[B3LYP-D4/C-PCM with no outer waters] aqueous [Co(NH2OH)3(H2O)3]²⁺, octahedral, quartet, ligand bound by 1 O on N and 2 amine N, protonated at O on N ×2 and amine N; ligand, in any protonation state: hydroxylamine: bond length from Co to the ligand's O on N = 2.042 Å, d_min(Co–Namine) = 2.152 Å, longest Co–amine N bond length = 2.169 Å, minimum Co–O(H2O) bond distance = 2.139 Å, longest Co–OH2 bond length = 2.184 Å